Computed values

Crystal  Space group  Theory  Y-site Vzz [×10²¹ V/m²]  Asymmetry parameter of the electric field gradient at Y
Cu3Ga4IrY2  P-4m2, no. 115  DFT-r2SCAN  1.44  0.79